{"compound": "a-HfO2 (6.7 OH/nm²) bearing O-MoH(C5H5)2* formed by O-H* + Cp2MoH2 → O-MoH(C5H5)2* + H2", "system": "reaction MoH(C5H5)2* + H2 → MoH2(C5H5)2* + H* (with that H on an atom that held the fragment), 1.19 nm² of surface per supercell", "method": "r²SCAN+rVV10", "remark": "not checked against measurements; a product has no bond to the surface, and might desorb; one patch of a glass that a learned potential made; other bonds change too", "energy change of reaction from isolated reactants to adsorbed products [eV]": -1.08}